r2SCAN+U predicts that MnPO$_{4}$·H$_{2}$O (space group #15) has a mean spins with what they induce (Mn) of 4 μB.
r2SCAN+rVV10 predicts that C$_{20}$H$_{28}$CoN$_{4}$O$_{12}$ (space group #2) has a mean spins with what they induce (Co) of 3 μB.